Calculations on Si2CGe [P3m1] with vdW-DF3-opt1 yield a density of states within about 0.2 eV of the Fermi energy of 0.222 states/eV per atom and a ⟨v_F⟩ of 4.871 10⁵ m/s.
Calculations on TaRuRhNi [Pmmm] with MACE-MPA-0 (machine-learned potential) yield a G_VRH of 132.9 GPa, a VRH-averaged elastic modulus E of 343.2 GPa, a Poisson's ratio (Voigt–Reuss–Hill average) of 0.291, a polycrystalline longitudinal sound velocity of 5.873 km s⁻¹, a speed of sound (shear waves, polycrystal) of 3.188 km s⁻¹ and a Debye temperature from elastic wave velocities of 438.5 K.
With TM, we obtain for Zr3Sn [Pmmn] a density of states within about 0.2 eV of the Fermi energy of 0.824 states/eV per atom.
With MACE-MPA-0 (machine-learned potential), we obtain for AgMnSe2 [I-42d] (remark: not the ground state) a bulk modulus B_0 of 54 GPa.